Calculated properties

At the r2SCAN + spin-orbit coupling level, Ba2BN2F in No. 62 shows a r2SCAN gap with the coupling of 2.98 eV.